Calculated properties

Q: What does HSE06 on r2SCAN geometries give for an O atom (bonded to 1 In, 1 Ga and 1 Zn; 2.79 Å from the defect) at an O vacancy holding one H (charge +1; as H on metal; the missing O was bonded to 3 In and 1 Ga; nearest metals Ga at 1.9 Å, In at 2.2 Å, In at 2.4 Å, In at 2.6 Å and Zn at 3.3 Å) in reduced-density amorphous InGaZnO4 (ρ = 5.53 g cm⁻³) (remark: such values missed their lab check; a learned potential made the glass; includes a lasting rearrangement of the glass; the sign means little, as η is near 1)?
A: The quadrupole coupling C_Q of ¹⁷O is -5.09 MHz.